First-principles data

Ag1 Rh2 Sr6 [No. 162] | DFT (r2SCAN) | density of states N(E) averaged over approximately E_F ± 0.2 eV: 0.556 states/eV per atom